Simulation summary

## CsCa(CO₃)F (P6̄2m, hexagonal)
r²SCAN results
average Bader charge of Cs: 0.89 e
average Bader charge of Ca: 1.66 e
average Bader charge of C: 2.34 e
average Bader charge of O: -1.35 e
average Bader charge of F: -0.86 e